Simulation summary

Formula; Symmetry; System; experiment; Functional; Remark; Result
PbSi7C8; P-4m2; -; -; HSE06; -; calculated band gap Eg 1.45 eV
RbInSe; Cmcm; -1% uniaxial strain along [010]; -; PBEsol; without LO-TO splitting; ω_max(Γ) 180 cm^-1
AgYZn4; P6/mmm; -; -; r2SCAN; -; ρ0 × λ (∥ c) 11.28 10⁻¹⁶ Ω m²
Al2Pt4TiSc; P4/mmm; same cell size and shape as ScTiNi4Al2; -; r2SCAN; -; "⟨dNN⟩ 2.554 Å; mean distance d_avg of the 14 nearest atoms from the Pt site 2.738 Å"
ScLaP2; R-3m; -; -; r2SCAN; -; calculated band gap Eg 0.00 eV
Ga2AlInO6; Cm; -; -; MACE-MPA-0+D3(BJ) (machine-learned potential); -; softest optical mode frequency at q = 0 (negative if unstable) 96.46 cm^-1
PdRh2MgB; P4/mmm; -; -; PBEsol; -; resistivity ρ at 300 K 40.2 μΩ-cm
alpha-AlF3; R-3c; -; formation enthalpy = -1510.4 kJ/mol (single crystal, 298.15 K, fluorine combustion calorimetry); LDA; doubtful: it includes the strain energy of another functional's geometry; ΔHf -3.81 eV atom⁻¹
Zn2Ge; Fm-3m; -; -; HSE06; -; bulk modulus B0 68 GPa
ScAg2NaCl6; R-3; -; -; r2SCAN+D3(BJ)-ATM; doubtful; me* 2.52 m_e
Sr2TeH2; I4/mmm; -; -; PBEsol on HSE06 bands+SOC; -; "isotropically averaged electron mobility μe at room temperature 80.85 cm2/V·s; μn (⊥ c, T = 300 K) 76.97 cm2/V·s; electron mobility along the c axis at room temperature 88.61 cm2/V·s"
Ag2GeS2Te; Cmc21; -; -; PBEsol; -; average volume per atom 24.3 Å^3/atom